First-principles data

Formula & Space group & Method & Remark & Result \\
\hline
InGaAl2Sb2As2 & Cm & M06-2X & - & calculated direct gap E$_{g}$,dir 3.453 eV \\
MgGa2Se2Te2 & C2 & HSE06 & - & effective mass of electrons 0.20 mₑ \\
Ti$_{3}$S & R$\bar{3}$c, no. 167 & PBEsol & without LO-TO splitting & highest optical phonon frequency at Γ 512 cm-1 \\
SiCO$_{4}$ & P1, no. 1 & r²SCAN & - & polycrystalline shear modulus in the Voigt-Reuss-Hill approximation 41.65 GPa; Hill-averaged Young's modulus 105.1 GPa; maximum zone-centre vibrational frequency of the computational cell 1247 cm-1; mixing enthalpy with respect to P1 SiO$_{2}$ and P1 CO$_{2}$ 30.84 meV per atom; ν$_{VRH}$ 0.262; longitudinal acoustic velocity (polycrystalline average) 7.277 km/s \\